Computed values

Within Ziman's formula (on r²SCAN's electron-phonon coupling, with PBEsol's spin-orbit correction), Y2InSn3 [Cmmm] is found to have a temperature coefficient of the phonon-limited resistivity at 300 K (r2SCAN, with any spin-orbit correction) of 0.345 % per K.
Within Ziman's formula (on r²SCAN's electron-phonon coupling, with PBEsol's spin-orbit correction), YTaCo4B4 [P4/mmm] is found to have a temperature coefficient of the phonon-limited resistivity at 300 K (r2SCAN, with any spin-orbit correction) of 0.407 % per K.
Within Ziman's formula (on r²SCAN's electron-phonon coupling, with PBEsol's spin-orbit correction), SnNb₂C MAX phase is found to have a temperature coefficient of the phonon-limited resistivity at 300 K (r2SCAN, with any spin-orbit correction) of 0.399 % per K.
Within Ziman's formula (on r²SCAN's electron-phonon coupling, with PBEsol's spin-orbit correction), Rh5Pt2 [C2/m] (spin-orbit: if heavy) is found to have a temperature coefficient of the phonon-limited resistivity at 300 K (r2SCAN, with any spin-orbit correction) of 0.364 % per K.
Within Ziman's formula (on r²SCAN's electron-phonon coupling, with PBEsol's spin-orbit correction), AcGe₂ [#141] is found to have a temperature coefficient of the phonon-limited resistivity at 300 K (r2SCAN, with any spin-orbit correction) of 0.346 % per K.
IrTa₈ [#139] was studied in Ziman's formula (on r²SCAN's electron-phonon coupling, with PBEsol's spin-orbit correction), where its temperature coefficient of the phonon-limited resistivity at 300 K (r2SCAN, with any spin-orbit correction) equals 0.352 % per K.
Within Ziman's formula (on r²SCAN's electron-phonon coupling, with PBEsol's spin-orbit correction), Ta₃HfC₄ [#166] (spin-orbit: if heavy) is found to have a temperature coefficient of the phonon-limited resistivity at 300 K (r2SCAN, with any spin-orbit correction) of 0.403 % per K.
Within Ziman's formula (on r²SCAN's electron-phonon coupling, with PBEsol's spin-orbit correction), mitrofanovite Pt₃Te₄ [#166] is found to have a temperature coefficient of the phonon-limited resistivity at 300 K (r2SCAN, with any spin-orbit correction) of 0.348 % per K.
Within Ziman's formula (on r²SCAN's electron-phonon coupling, with PBEsol's spin-orbit correction), Y₂PPo [#141] (spin-orbit: if heavy) is found to have a temperature coefficient of the phonon-limited resistivity at 300 K (r2SCAN, with any spin-orbit correction) of 0.348 % per K.
Within Ziman's formula (on r²SCAN's electron-phonon coupling, with PBEsol's spin-orbit correction), AuHf [#129] is found to have a temperature coefficient of the phonon-limited resistivity at 300 K (r2SCAN, with any spin-orbit correction) of 0.348 % per K.
WAlB [Cmcm] was studied in Ziman's formula (on r²SCAN's electron-phonon coupling, with PBEsol's spin-orbit correction), where its temperature coefficient of the phonon-limited resistivity at 300 K (r2SCAN, with any spin-orbit correction) equals 0.413 % per K.
Within Ziman's formula (on r²SCAN's electron-phonon coupling, with PBEsol's spin-orbit correction), PdTeSe [#156] is found to have a temperature coefficient of the phonon-limited resistivity at 300 K (r2SCAN, with any spin-orbit correction) of 0.349 % per K.
Within Ziman's formula (on r²SCAN's electron-phonon coupling, with PBEsol's spin-orbit correction), Pt₃Na₂Ge [#166] is found to have a temperature coefficient of the phonon-limited resistivity at 300 K (r2SCAN, with any spin-orbit correction) of 0.348 % per K.
Within Ziman's formula (on r²SCAN's electron-phonon coupling, with PBEsol's spin-orbit correction), Hf₄C₃N [#166] is found to have a temperature coefficient of the phonon-limited resistivity at 300 K (r2SCAN, with any spin-orbit correction) of 0.489 % per K.
PtGe₂ [#225] (spin-orbit: if heavy) was studied in Ziman's formula (on r²SCAN's electron-phonon coupling, with PBEsol's spin-orbit correction), where its temperature coefficient of the phonon-limited resistivity at 300 K (r2SCAN, with any spin-orbit correction) equals 0.348 % per K.
Within Ziman's formula (on r²SCAN's electron-phonon coupling, with PBEsol's spin-orbit correction), Hf₂CBi [#194] (spin-orbit: if heavy) is found to have a temperature coefficient of the phonon-limited resistivity at 300 K (r2SCAN, with any spin-orbit correction) of 0.363 % per K.
Ca2Tl2N [P-3m1] (spin-orbit: if heavy) was studied in Ziman's formula (on r²SCAN's electron-phonon coupling, with PBEsol's spin-orbit correction), where its temperature coefficient of the phonon-limited resistivity at 300 K (r2SCAN, with any spin-orbit correction) equals 0.339 % per K.
IrPtTe₃ [#166] was studied in Ziman's formula (on r²SCAN's electron-phonon coupling, with PBEsol's spin-orbit correction), where its temperature coefficient of the phonon-limited resistivity at 300 K (r2SCAN, with any spin-orbit correction) equals 0.348 % per K.
Within Ziman's formula (on r²SCAN's electron-phonon coupling, with PBEsol's spin-orbit correction), AgYSb₂ [#129] is found to have a temperature coefficient of the phonon-limited resistivity at 300 K (r2SCAN, with any spin-orbit correction) of 0.350 % per K.
Within Ziman's formula (on r²SCAN's electron-phonon coupling, with PBEsol's spin-orbit correction), MoTa [#65] is found to have a temperature coefficient of the phonon-limited resistivity at 300 K (r2SCAN, with any spin-orbit correction) of 0.368 % per K.
Within Ziman's formula (on r²SCAN's electron-phonon coupling, with PBEsol's spin-orbit correction), Hf₃MgN₄ [#221] is found to have a temperature coefficient of the phonon-limited resistivity at 300 K (r2SCAN, with any spin-orbit correction) of 0.424 % per K.
Within Ziman's formula (on r²SCAN's electron-phonon coupling, with PBEsol's spin-orbit correction), fluorite-type PtGa2 [Fm-3m] is found to have a temperature coefficient of the phonon-limited resistivity at 300 K (r2SCAN, with any spin-orbit correction) of 0.347 % per K.
Within Ziman's formula (on r²SCAN's electron-phonon coupling, with PBEsol's spin-orbit correction), Sc₃Te₂S₂ [#166] (spin-orbit: if heavy) is found to have a temperature coefficient of the phonon-limited resistivity at 300 K (r2SCAN, with any spin-orbit correction) of 0.371 % per K.
Within Ziman's formula (on r²SCAN's electron-phonon coupling, with PBEsol's spin-orbit correction), Re₂W₃Hf₂ [#139] (spin-orbit: if heavy) is found to have a temperature coefficient of the phonon-limited resistivity at 300 K (r2SCAN, with any spin-orbit correction) of 0.361 % per K.